Formula  Symmetry  Method  Result
MgHgSe2  Pmn21  r²SCAN+rVV10  electric field gradient V_zz at Hg -1.34 ×10²¹ V/m²; Hg quadrupolar asymmetry parameter η_Q 0.99
beta-ZrI2  -  HSE06+SOC  σ_cc/τ at zero doping and T = 300 K 8.2e-06 ×10¹⁸ per Ω m s